First-principles data

* B2 ScRu [Pm-3m], under biaxial strain of -0.75% in the (001) plane: CHGNet 0.3.0 (machine-learned potential) energy relative to the unstrained structure 0.660 meV atom⁻¹, avg. in-plane stress (+ = tension) -0.872 GPa
* BaSrHf2O6 [I-42m]: SevenNet-l3i5 (machine-learned potential) E_form -3.38 eV/atom
* ScGaO3 [C2/m], ε_[100] = -3%, uniaxial: WC theoretical lowest direct bandgap 3.514 eV
* In3GaAs4 [P3m1]: DFT-PBEsol crystallographic density D_x 5.518 g/cm³, ⟨d_NN⟩ 2.566 angstrom, lattice parameter a 4.221 angstrom, c-axis lattice parameter 13.93 angstrom, mean bond length between the As site and its 4 nearest neighbours 2.594 angstrom